compound & case & functional & remark & net s spin on the atom (in its PAW sphere) [electrons] & net p spin on the atom (in its PAW sphere) [electrons] \\
\hline
low-density amorphous InGaZnO$_4$ (5.53 g/cm³) & O atom (neighbours Ga at 1.92 Å (which has 4 O), Zn at 1.98 Å (4 O), In at 2.27 Å (4 O), In at 2.33 Å (6 O); 3.16 Å from the defect) at an O vacancy (charge +1; the missing O was bonded to 1 In, 1 Ga and 1 Zn; nearest metals In at 2.3 Å, Zn at 2.3 Å, Ga at 2.6 Å, Zn at 3.2 Å and Zn at 3.4 Å) & r2SCAN & a learned potential made the glass; it may ionize in a larger cell & 0.008 & 0.037 \\